{"compound": "GaF3(01-12) surface at a six-coordinate site", "system": "top Ga atom (originally bonded to 6 F) carrying 1 Me2amd (the surface has 1 F fewer; Me2amd = N,N'-dimethylacetamidinate), A = 2.01 nm² per surface cell", "method": "r²SCAN+rVV10", "Bader charge on Ga [e]": 2.14, "overall QTAIM (Bader) charge of the ligands [e]": -0.37, "outward shift of the Ga atom [Å]": -0.06, "shortest Ga-surface bond distance, d_min [Å]": 1.88, "number of remaining Ga–surface bonds": 5}